Task: estimate the r2SCAN with spin–orbit coupling + Boltzmann transport with a constant mean free path result for YAuIn in P-62m (r2SCAN structure) (remark: not checked against measurements).
Answer: orbital MR (B ⊥ I, Bλ = 100 T nm, three-axis average) 1.1 %, orbital MR (B ⊥ I, Bλ = 1000 T nm, three-axis average) 34 %, orbital contribution to the longitudinal magnetoresistance at Bλ = 100 T nm, averaged over x, y and z 0.42 % and orbital contribution to the longitudinal magnetoresistance at Bλ = 1000 T nm, averaged over x, y and z 12 %

Task: estimate the HSE06 + Boltzmann transport with a constant mean free path result for YAlGe in Cmcm (r2SCAN structure, axes a < c < b) (remark: not checked against measurements).
Answer: orbital MR (B ⊥ I, Bλ = 100 T nm, three-axis average) 1.6 %, orbital MR (B ⊥ I, Bλ = 1000 T nm, three-axis average) 38 %, orbital contribution to the longitudinal magnetoresistance at Bλ = 100 T nm, averaged over x, y and z 0.53 % and orbital contribution to the longitudinal magnetoresistance at Bλ = 1000 T nm, averaged over x, y and z 14 %

Task: estimate the r2SCAN + Boltzmann transport with a constant mean free path result for SrCa2In2Ge in Cmcm (r2SCAN structure, axes a < b < c) (remark: not checked against measurements).
Answer: orbital MR (B ⊥ I, Bλ = 100 T nm, three-axis average) 0.73 %, orbital MR (B ⊥ I, Bλ = 1000 T nm, three-axis average) 30 %, orbital contribution to the longitudinal magnetoresistance at Bλ = 100 T nm, averaged over x, y and z 0.38 % and orbital contribution to the longitudinal magnetoresistance at Bλ = 1000 T nm, averaged over x, y and z 15 %

Q: What does HSE06 + Boltzmann transport with a constant mean free path give for strontium in Im-3m (r2SCAN structure) (remark: not checked against measurements)?
A: The orbital MR (B ⊥ I, Bλ = 100 T nm, three-axis average) is 4.0 %, the orbital MR (B ⊥ I, Bλ = 1000 T nm, three-axis average) is 96 %, the orbital contribution to the longitudinal magnetoresistance at Bλ = 100 T nm, averaged over x, y and z is 3.7 % and the orbital contribution to the longitudinal magnetoresistance at Bλ = 1000 T nm, averaged over x, y and z is 87 %.

Q: What does r2SCAN with spin–orbit coupling + Boltzmann transport with a constant mean free path give for CoTe2 in P-3m1 (r2SCAN structure) (remark: not checked against measurements; without dispersion, so weakly bound layers or chains may lie too far apart)?
A: The orbital MR (B ⊥ I, Bλ = 100 T nm, three-axis average) is 0.26 %, the orbital MR (B ⊥ I, Bλ = 1000 T nm, three-axis average) is 14 %, the orbital contribution to the longitudinal magnetoresistance at Bλ = 100 T nm, averaged over x, y and z is 0.23 % and the orbital contribution to the longitudinal magnetoresistance at Bλ = 1000 T nm, averaged over x, y and z is 13 %.

Task: estimate the HSE06 + Boltzmann transport with a constant mean free path result for MoAl12 in Im-3 (r2SCAN structure) (remark: not checked against measurements).
Answer: orbital MR (B ⊥ I, Bλ = 100 T nm, three-axis average) 4.3 %, orbital MR (B ⊥ I, Bλ = 1000 T nm, three-axis average) 100 %, orbital contribution to the longitudinal magnetoresistance at Bλ = 100 T nm, averaged over x, y and z 2.5 % and orbital contribution to the longitudinal magnetoresistance at Bλ = 1000 T nm, averaged over x, y and z 40 %

Q: What does LAK + Boltzmann transport with a constant mean free path give for ZrRhGa in P-62m (r2SCAN structure) (remark: not checked against measurements)?
A: The orbital MR (B ⊥ I, Bλ = 100 T nm, three-axis average) is 1.3 %, the orbital MR (B ⊥ I, Bλ = 1000 T nm, three-axis average) is 40 %, the orbital contribution to the longitudinal magnetoresistance at Bλ = 100 T nm, averaged over x, y and z is 0.47 % and the orbital contribution to the longitudinal magnetoresistance at Bλ = 1000 T nm, averaged over x, y and z is 11 %.

Task: estimate the r2SCAN with spin–orbit coupling + Boltzmann transport with a constant mean free path result for LaRh3Si2 in Imma (r2SCAN structure, axes c < a < b) (remark: not checked against measurements).
Answer: orbital MR (B ⊥ I, Bλ = 100 T nm, three-axis average) 1.6 %, orbital MR (B ⊥ I, Bλ = 1000 T nm, three-axis average) 70 %, orbital contribution to the longitudinal magnetoresistance at Bλ = 100 T nm, averaged over x, y and z 0.51 % and orbital contribution to the longitudinal magnetoresistance at Bλ = 1000 T nm, averaged over x, y and z 11 %

Task: estimate the PBEsol + Boltzmann transport with a constant mean free path result for Sr3Al2Ge2 in Immm (r2SCAN structure, axes a < b < c) (remark: not checked against measurements).
Answer: orbital MR (B ⊥ I, Bλ = 100 T nm, three-axis average) 0.75 %, orbital MR (B ⊥ I, Bλ = 1000 T nm, three-axis average) 31 %, orbital contribution to the longitudinal magnetoresistance at Bλ = 100 T nm, averaged over x, y and z 0.21 % and orbital contribution to the longitudinal magnetoresistance at Bλ = 1000 T nm, averaged over x, y and z 7.2 %

Q: What does HSE06 + Boltzmann transport with a constant mean free path give for ZrSb in P213 (r2SCAN structure) (remark: not checked against measurements)?
A: The orbital MR (B ⊥ I, Bλ = 100 T nm, three-axis average) is 0.76 %, the orbital MR (B ⊥ I, Bλ = 1000 T nm, three-axis average) is 25 %, the orbital contribution to the longitudinal magnetoresistance at Bλ = 100 T nm, averaged over x, y and z is 0.17 % and the orbital contribution to the longitudinal magnetoresistance at Bλ = 1000 T nm, averaged over x, y and z is 4.1 %.

Q: What does PBEsol + Boltzmann transport with a constant mean free path give for Li4Ba3Bi4 in Immm (r2SCAN structure, axes a < b < c) (remark: not checked against measurements; without dispersion, so weakly bound layers or chains may lie too far apart)?
A: The orbital MR (B ⊥ I, Bλ = 100 T nm, three-axis average) is 4.3 %, the orbital MR (B ⊥ I, Bλ = 1000 T nm, three-axis average) is 130 %, the orbital contribution to the longitudinal magnetoresistance at Bλ = 100 T nm, averaged over x, y and z is 1.1 % and the orbital contribution to the longitudinal magnetoresistance at Bλ = 1000 T nm, averaged over x, y and z is 9.8 %.

Q: What does HSE06 + Boltzmann transport with a constant mean free path give for SrPd4B in Pnma (r2SCAN structure, axes b < a < c) (remark: not checked against measurements)?
A: The orbital MR (B ⊥ I, Bλ = 100 T nm, three-axis average) is 3.5 %, the orbital MR (B ⊥ I, Bλ = 1000 T nm, three-axis average) is 96 %, the orbital contribution to the longitudinal magnetoresistance at Bλ = 100 T nm, averaged over x, y and z is 1.9 % and the orbital contribution to the longitudinal magnetoresistance at Bλ = 1000 T nm, averaged over x, y and z is 40 %.